crystal  symmetry  system  theory  remark  result  observed
Pd2Ni2Ba2Sb3  I-4m2  lattice fixed to that of Ba2Pt2Pd2Sb3  MS2  -  N(E) within ~0.2 eV of EF 0.624 states/eV per atom  -
LiFeO3  R-3  -  MACE-MPA-0+D3(BJ) (machine-learned potential)  -  lowest ω_opt(Γ) (< 0 if imaginary) 175.4 cm⁻¹  -
ordered Mg0.25Cd0.25Hg0.5S  P3m1  -  MACE-MPA-0 (machine-learned potential)  -  heat of formation -0.6 eV atom⁻¹  -
ordered Ga0.5Al0.5P0.25As0.75  P3m1  under uniaxial strain of +2% in the [0001] direction  LC-ωPBE  -  cell volume per atom 22 Å^3/atom  -
CePt2Zn3  P6/mmm  -  MACE-MPA-0 (machine-learned potential)  without LO-TO splitting  highest phonon wavenumber at q = 0 (without LO–TO splitting) 217 cm⁻¹  -
MoNb2O8  Cmm2  under uniaxial strain of -3.6% in the [010] direction  TPSS  -  calculated minimum direct band gap 2.080 eV  -
Au4Mo  C2/m  under biaxial strain of -1% in the (010) plane  EAM (force field)  -  cell volume per atom 17 Å^3/atom  -
ordered Ta0.5Nb0.5NiSi  Pmn21  P = 16 GPa  mBEEF  -  N(E) within ~0.4 eV of EF 0.531 states/eV per atom  -
alpha-cristobalite SiO2  P41212  +2.25% shear strain between [001] and [100]  r2SCAN  -  mh* (harmonic average over directions) 1.873 m_0; ΔE vs. the undeformed cell 1.727 meV/atom; stress in shear 1.698 GPa  -
In5SbTe9  P31m  -  rev-vdW-DF2  -  cell volume per atom 32 Å^3/atom  -
Ni2CoNb3Si3  P3m1  lattice fixed to that of Hf3CoNi2Si3  r2SCAN  doubtful: the average over energy may be far from the value at the Fermi level itself, and can even change the other way  N(E) within ~0.2 eV of EF 0.456 states/eV per atom  -
SrRbCsH4  Cmcm  -  AM05  -  cell volume per atom 25 Å^3/atom  -
Ca4HgPb2  R-3m  -  SevenNet-l3i5 (machine-learned potential)  -  cell volume per atom 33 Å^3/atom  -
AlInS3  P63/mmc  (10-10) biaxial strain, ε∥ = +2%, ε⊥ = 0  PBEsol  -  calculated minimum direct band gap 0.890 eV  -
Ta4Sc5S  I4/mmm  -  r2SCAN  doubtful  N(E) within ~0.2 eV of EF 0.809 states/eV per atom  -
hydrogen hexacyanocobaltate(III)  P-31m  -  r2SCAN  -  heat of formation 0.3 eV atom⁻¹  -
ZrTi2C  P63/mmc  -  OFR2  -  N(E) within ~0.2 eV of EF 0.675 states/eV per atom  -
C16H6S6  C2/c  P = 2 GPa  r²SCAN+D3(BJ)  doubtful  CBM effective mass 2.31 m_0  -
MnP-type tungsten phosphide  -  under +1.8% shear between [001] and [100]  vdW-DF-cx  -  calculated VBM–CBM gap 0.0 eV  unstrained WP (B31, Pnma): band gap = 0 eV (a metal, no gap)
Sc8SeS5Te6  Pm  -  HSE06+D3(BJ)  -  calculated minimum direct band gap 0.376 eV  -
SnNiNa2O4  P2/m  UUD spin structure  r2SCAN  -  largest local magnetic moment (spin contribution) 1.648 Bohr magnetons; ΔE with respect to the FM-start solution -3.492 meV per Ni atom  -
Ga2Ni2Sr  I4/mmm  -  r²SCAN+rVV10  -  N(E) within ~0.2 eV of EF 0.707 states/eV per atom  -
InF3  R-3c  -1% biaxial strain in the (0001) plane  LDA  -  CBM effective mass 0.66 m_0  -
ordered Mg0.2Hg0.2Zn0.6Se  Imm2  -  v2-sregTM  -  calculated VBM–CBM gap 1.1 eV  -
C5H13Cl3N2Zn  P21  -  r²SCAN+D3(BJ)  -  heat of formation -0.5 eV atom⁻¹  -
Cu4Ru3Ta3  P3m1  -  r2SCAN  -  cell volume per atom 14 Å^3/atom  -
Mn2IrIn  F-43m  -  SevenNet-l3i5 (machine-learned potential)  -  lowest ω_opt(Γ) (< 0 if imaginary) 128.0 cm⁻¹  -
CdCa2PSb  Cmc21  under uniaxial strain of -1% in the [100] direction  PET-OMat-S+D3(BJ) (machine-learned potential)  -  cell volume per atom 26 Å^3/atom  -
Ni6VSi  P4/mmm  under uniaxial strain of -0.8% in the [100] direction  MACE-MPA-0 (machine-learned potential)  -  cell volume per atom 11 Å^3/atom  -
GaLuO3  R3m  -  HSE06  -  calculated VBM–CBM gap 2.9 eV  -
Nb5W  Cmmm  -  r2SCAN  -  theoretical density 10.21 g/cm3; average nearest-neighbour interatomic distance 2.811 Å; lattice parameter a 4.646 Å; cell parameter along the b axis 13.90 Å; c lattice constant 3.266 Å; average W-site bond length (8 nearest neighbors) 2.815 Å  -
TeAsBr  P3m1  -  LDA  -  calculated VBM–CBM gap 0.9 eV  -